vdW-DF2 run on YRu4P2 (001) surface (P42/mnm, #136), 7.5 Å slab finished: WF = 4.17 eV
rev-vdW-DF2 run on Mg3RhCu2 (110) surface (P4/mmm, #123), 6.6 Å slab finished: WF = 4.26 eV
rev-vdW-DF2 run on Pd5Sn (010) surface (C2/m, #12), 8.0 Å slab finished: WF = 4.96 eV
HISS run on YPo (001) surface (Fm-3m, #225), 9.4 Å slab (remark: doubtful) finished: WF = 2.78 eV
GGA-PBEsol run on Pt2Sn5 (10-11) surface (R-3m, #166), 3.9 Å slab finished: WF = 4.33 eV
HSE12s run on Ni3Cu2Ga (P-3m1), (11-20) surface, 7.9 Å film finished: WF = 4.64 eV
mBEEF run on Pt5Al (110) surface (P4/mmm, #123), 3.9 Å slab finished: WF = 5.61 eV
r²SCAN run on PtNiAl2, (110) film, ~8 Å thick, outermost Al replaced by Ti finished: WF = 4.14 eV